DFT results

PdAuCu (space group No. 107)
functional: EAM (force field)
remark: doubtful: it relaxed to a cell whose proportions differ from the given one's by over 8%
volume: 14.6 Å³ per atom

Sc2PbTiO6 (space group No. 146)
functional: PBEsol
volume: 12.3 Å³ per atom

Ba3Sr2CaSi2Cl4 (space group No. 5)
functional: PET-OMat-S (machine-learned potential)
volume: 34.1 Å³ per atom

Mg4N2ClI (space group No. 166)
functional: r2SCAN
volume: 15.7 Å³ per atom

K2AgSbO4 (space group No. 82), +2% (001) biaxial strain
functional: HSE06
volume: 18.9 Å³ per atom

Sr2ThCu2S5 (space group No. 12)
functional: SG4
volume: 21.4 Å³ per atom

Cs2SrOsO6 (space group No. 225)
functional: SevenNet-l3i5+D3(BJ) (machine-learned potential)
volume: 17.3 Å³ per atom

ordered Sr0.25Ca0.75O2 (space group No. 3)
functional: SevenNet-0 (machine-learned potential)
volume: 13.6 Å³ per atom

Al3In3P4As2 (space group P3m1)
functional: r2SCAN
volume: 23.8 Å³ per atom

KPt2Se3 (space group No. 166)
functional: LDA
volume: 24.1 Å³ per atom

β-NbH
functional: PBEsol
volume: 10.1 Å³ per atom

CsScHgBr6 (space group P312), at 1 GPa
functional: PET-OMat-S (machine-learned potential)
volume: 37.7 Å³ per atom